Simulation summary

PaCoAgO4 [Imma]
functional: HSE06
theoretical band gap E_g: 3.23 eV

C11H11N3O2S [P-1]
functional: HSE06
theoretical band gap E_g: 4.24 eV

NiSbTe [Pmn21]
functional: HSE06
theoretical band gap E_g: 0.00 eV

Co4Cu3LaO12 [Im-3]
functional: r2SCAN+U
theoretical band gap E_g: 0.71 eV

NaAgPdCl6 [P42nm]
functional: r²SCAN
theoretical band gap E_g: 0.62 eV

CsYB4H16 [I41/a]
functional: HSE06
theoretical band gap E_g: 7.40 eV

CuPbAsS3 [Pmn21]
functional: r²SCAN
theoretical band gap E_g: 1.05 eV
experiment: band gap 1.33 eV (295 K)

Mn5TaSc2B2 [P4/mbm]
functional: r²SCAN
theoretical band gap E_g: 0.00 eV

SnPdTe [Pca21]
functional: HSE06
theoretical band gap E_g: 0.00 eV

Ce2HfZrN4 [P2/m]
functional: HSE06
theoretical band gap E_g: 0.00 eV

Ba2GeO2Te2 [P21/m]
functional: r2SCAN+rVV10
theoretical band gap E_g: 1.19 eV

CdSrCsBr5 [C2/c]
functional: r2SCAN+rVV10
theoretical band gap E_g: 3.96 eV